Simulation summary

Calculations on a single Hf atom adsorbed on Cu(100) with transition-state theory on r2SCAN+rVV10 (remark: this method missed its lab check on barriers) yield a rate constant k_hop(25 °C) per path, easiest direction of 570 s⁻¹, a rate constant k_hop(100 °C) per path, easiest direction of 46000 s⁻¹, a rate constant k_hop(250 °C) per path, easiest direction of 7e+06 s⁻¹ and a rate constant k_hop(400 °C) per path, easiest direction of 1.1e+08 s⁻¹.